Computed values

Q: What does PBEsol give for LaYNi2O6 [P4/mmm]?
A: The electronic density of states near the Fermi level (within about 0.2 eV) is 0.302 states/eV per atom.